When Na substituting for Ag in AgNO3 in P21212 (1 in 8) is calculated with AM05 (remark: doubtful: it includes the strain energy of another functional's geometry), the energy of substitution is -3.51 eV.
When the (10-10) surface of Co2NiGa3 in P-3m1 (3.5 Å film) is calculated with PBEsol, the DOS near E_F (about ±0.2 eV) is 0.885 states/eV per atom, the spin polarization around the Fermi energy is -37.33 % and the maximum spin magnetic moment on a single atom is 1.500 μB.
We ran r2SCAN on Na2ZnTiSSe3 in Cm (remark: doubtful) and found that its hole eff. mass (directional harmonic avg.) is 0.994 mₑ.
We ran revTPSS on La2W3O12 in C2/c and found that its computed widest DOS gap near the Fermi level E_F is 3.959 eV and its computed ε(lowest unoccupied) − ε(highest occupied) is 3.959 eV.
We ran PBEsol on Cl on the Si site (ClSi) (site 1 of 3) in orthorhombic BaSi2 (3.12% Cl-doped) and found that its total spin moment per cell is 1 μB and its maximum spin magnetic moment on a single atom is 0.084 μB.
We ran optB88-vdW on IrSi in P21/c (remark: doubtful: it includes the strain energy of another functional's geometry) and found that its enthalpy of formation is -0.48 eV atom⁻¹. In the lab, IrSi (Pnma) shows a formation enthalpy of -128 kJ/mol (298 K).
We ran r2SCANh on Si on the N site (SiN) (site 3 of 3) in Ca2LaTaN4 in Pmn21 (1 of 16 replaced) and found that its computed widest DOS gap near the Fermi level E_F is 1.252 eV, its computed ε(lowest unoccupied) − ε(highest occupied) is 1.023 eV, its total spin moment per cell is 1 μB and its maximum spin magnetic moment on a single atom is 0.298 μB.
We ran WC on the NaFeF3 (100) surface in Pnma (8.5 Å slab) and found that its work function Φ is 3.42 eV.
We ran B1WC on Ni substituting for Zr in ZrO2 in P42/nmc (1 in 8) and found that its computed ε(lowest unoccupied) − ε(highest occupied) is 0.000 eV, its total spin moment per cell is 4 μB and its maximum spin magnetic moment on a single atom is 2.013 μB.
We ran LDA on the CoCr2Te4 (001) surface in C2/m (11.6 Å slab) and found that its DOS near E_F (about ±0.2 eV) is 0.778 states/eV per atom, its spin polarization around the Fermi energy is 32.04 % and its maximum spin magnetic moment on a single atom is 3.417 μB.
We ran r2SCAN+SOC on the Pd4AuIn (010) surface in C2/m (5.9 Å slab) and found that its DOS near E_F (about ±0.2 eV) is 0.690 states/eV per atom.
When the YNi2Zn4 (100) surface in I4/mmm (9.5 Å slab) is calculated with PBEsol, the surface energy per unit area is 1.47 J/m2.
When the BaNiSn (001) surface in P213 (13.7 Å slab) is calculated with HSE06, the DOS near E_F (about ±0.2 eV) is 0.263 states/eV per atom.
When the double perovskite Y2CoMnO6 (010) surface (8.3 Å slab) is calculated with r2SCAN, the work function Φ is 5.03 eV.
We ran r2SCAN on Ga on the In site (GaIn) (site 1 of 2) in Sr9In3O2 in P-3 (1 of 9 replaced) and found that its a-axis lattice constant is 7.470 Å, its unit-cell parameter c is 9.149 Å, its ⟨d_NN⟩ (dopant site, 12-fold coordination) is 3.700 Å and its relative change in mean atomic volume is -0.520 %.
When the Ca2HfPbO6 (010) surface in P21/c (11.6 Å slab) is calculated with r2SCAN, the surface energy per unit area is 1.30 J/m2.
We ran HSE06 on ordered Hf0.5Ti0.5TaGe in I4mm (remark: doubtful: it includes the strain energy of another functional's geometry) and found that its enthalpy of formation is -0.59 eV atom⁻¹.
When the Sc2Mn2Ga2C (100) surface in C2/m (13.0 Å slab) is calculated with r2SCAN+rVV10, the maximum spin magnetic moment on a single atom is 3.673 μB.
When ordered Fe3Si0.5Ge0.5 in P4/mmm is calculated with TM, the DOS near E_F (about ±0.4 eV) is 0.839 states/eV per atom, the spin polarization around the Fermi energy is 4.11 % and the maximum spin magnetic moment on a single atom is 2.558 μB.
We ran vdW-DF-cx on ordered SrGa0.5Al3.5 in P-4m2 and found that its DOS near E_F (about ±0.4 eV) is 0.267 states/eV per atom.
We ran HSE06 on a neutral La vacancy (VLa) in LaZnF5 in C2/c (28-atom supercell) and found that its computed widest DOS gap near the Fermi level E_F is 6.530 eV, its total spin moment per cell is 3 μB and its maximum spin magnetic moment on a single atom is 0.452 μB.
When Hf on the Zr site (HfZr) in Zr3FeAl3Si2 in P-62m (16.7% Hf-doped) is calculated with optB88-vdW, the DOS near E_F (about ±0.4 eV) is 0.622 states/eV per atom.
When the (110) surface of SrCaSn in F-43m (13.6 Å film) is calculated with HSE06, the computed minimum vertical band gap is 0.828 eV.
When the (010) surface of Sc2FeSi2 in C2/m (3.9 Å film) is calculated with r2SCAN, the surface energy per unit area is 2.12 J/m2.
We ran AM05 on a neutral S vacancy (VS) in LiAg2SbS4 in I-4 (32-atom cell, chemical potentials of the pure elements) (remark: doubtful: it includes the strain energy of another functional's geometry) and found that its formation energy E_f is 0.57 eV.
When Hf5ZrC3N3 in Amm2 is calculated with rMS-RPBEl, the DOS near E_F (about ±0.4 eV) is 0.214 states/eV per atom.
We ran r2SCAN+SOC on Zr3N2 in C2/m and found that its DOS near E_F (about ±0.4 eV) is 0.419 states/eV per atom.
We ran r2SCAN on the (001) surface of InSnSe3 in P-1 (7.2 Å film) and found that its ionization potential (IP) is 5.28 eV.
When Bi substituting for Sb in Ga4GeSb2Se in I-42m (1 in 10) is calculated with LDA (remark: doubtful: it includes the strain energy of another functional's geometry), the energy of substitution is 0.43 eV.
When ordered Mg0.125Zn0.875O in R3m is calculated with HSE06, the a-axis lattice constant is 3.231 Å and the unit-cell parameter c is 63.25 Å.
When InGa2 in Fd-3m is calculated with AM05 (remark: doubtful), the DOS near E_F (about ±0.4 eV) is 0.476 states/eV per atom.
We ran PBEsol on Sc2In3GaN6 in C2/m and found that its arithmetic mean of the Voigt and Reuss shear moduli is 112.6 GPa, its aggregate Young's modulus Y (VRH) is 282.6 GPa, its Poisson's ratio (Hill) is 0.256, its isotropic aggregate V_P is 6.997 km s⁻¹ and its shear sound speed (polycrystalline) is 4.009 km s⁻¹.